CaZn₂Ti₂O₇ in Imm2 was studied in DFT (r2SCAN) (remark: without LO-TO splitting), where its maximum zone-center phonon frequency (no LO-TO splitting) equals 754 cm^-1.